DFT results

Crystal & Space group & Functional & Remark & Enthalpy of mixing ΔH_mix from the Pmm2 end members NbW2ReS8 and NbMo2ReS8 [meV per atom] \\
\hline
NbMoWReS8 & Pmm2, #25 & PET-MAD-S 1.6 (machine-learned potential) & doubtful: it includes the strain energy of another functional's geometry & -0.879 \\